Calculations on LuAl$_{3}$O$_{6}$ [R3] (+1.5% biaxial strain in the (11-20) plane) with SevenNet-l3i5 (machine-learned potential) yield an energy relative to the unstrained cell of 4.402 meV/atom and a mean in-plane stress, positive in tension of 4.718 GPa.

With DFT-PBEsol, we obtain for MgMn$_{2}$Se$_{3}$ [Cmcm] (-1.5% biaxial strain in the (001) plane) a largest spin moment on one atom of 4.489 μB.

Calculations on Sn$_{3}$PtSe$_{8}$ [C2/m] (+1% biaxial strain in the (001) plane, other dimensions held) with rev-vdW-DF2 yield a calculated band gap of 0.4 eV.

Calculations on CuO [P4/nmm] with rev-vdW-DF2 yield a density of states within about 0.2 eV of the Fermi level of 0.491 states/eV per atom and a mean Fermi velocity of 4.793 10⁵ m/s.